DFT results

With PBEsol, we obtain for Y$_4$Pd$_3$Ga$_{16}$ (P4/mmm, tetragonal) (wavelength: 633, thickness: 10) a yellowness (b*) of 0.0, a CIE 1976 a,b chroma of 0.0, an α$_{sol}$ (flat surface) of 35 %, a visible light transmittance of a film 10 nm thick of 14 %, a width of the hyperbolic energy window of 0.00 eV and a polarised reflectance contrast ΔR at 633 nm of 3 points.
With r2SCAN, we obtain for Hf3Fe8Ga (R3m) (wavelength: 633, thickness: 10) a yellowness (b*) of 4, a CIE 1976 a,b chroma of 5, an α$_{sol}$ (flat surface) of 41 %, a visible light transmittance of a film 10 nm thick of 18 %, a width of the hyperbolic energy window of 0.00 eV and a polarised reflectance contrast ΔR at 633 nm of 2 points.
With r2SCAN, we obtain for Li$_2$PdAl (F-43m, cubic) (wavelength: 633, thickness: 10) a yellowness (b*) of 11, a CIE 1976 a,b chroma of 11, an α$_{sol}$ (flat surface) of 16 %, a visible light transmittance of a film 10 nm thick of 52 %, a width of the hyperbolic energy window of 0.00 eV and a polarised reflectance contrast ΔR at 633 nm of 0 points.
With PBEsol, we obtain for half-Heusler MgPtSb (wavelength: 633, thickness: 10) a yellowness (b*) of -16, a CIE 1976 a,b chroma of 19, an α$_{sol}$ (flat surface) of 42 %, a visible light transmittance of a film 10 nm thick of 62 %, a width of the hyperbolic energy window of 0.00 eV and a polarised reflectance contrast ΔR at 633 nm of 0 points.
Calculations on Ti$_4$GeN$_3$ (P6$_3$/mmc, hexagonal) (wavelength: 633, thickness: 10) with PBEsol yield a yellowness (b*) of 14, a CIE 1976 a,b chroma of 15, an α$_{sol}$ (flat surface) of 36 %, a visible light transmittance of a film 10 nm thick of 23 %, a width of the hyperbolic energy window of 0.00 eV and a polarised reflectance contrast ΔR at 633 nm of 8 points.
Calculations on CaRhBi$_2$ (P4/nmm, tetragonal) (wavelength: 633, thickness: 10) with PBEsol yield a yellowness (b*) of 13, a CIE 1976 a,b chroma of 14, an α$_{sol}$ (flat surface) of 32 %, a visible light transmittance of a film 10 nm thick of 37 %, a width of the hyperbolic energy window of 0.15 eV and a polarised reflectance contrast ΔR at 633 nm of 16 points.
Calculations on HfNbN (P4/nmm, tetragonal) (wavelength: 555, thickness: 200) with PBEsol yield a yellowness (b*) of 18, a CIE 1976 a,b chroma of 18, an α$_{sol}$ (flat surface) of 38 %, a visible light transmittance of a film 200 nm thick of 0.00 %, a width of the hyperbolic energy window of 0.00 eV and a polarised reflectance contrast ΔR at 555 nm of 1 points.
Calculations on Pr5Si4 (P41212) (wavelength: 633, thickness: 10) with PBEsol yield a yellowness (b*) of 1, a CIE 1976 a,b chroma of 1, an α$_{sol}$ (flat surface) of 50 %, a visible light transmittance of a film 10 nm thick of 29 %, a width of the hyperbolic energy window of 0.00 eV and a polarised reflectance contrast ΔR at 633 nm of 1 points.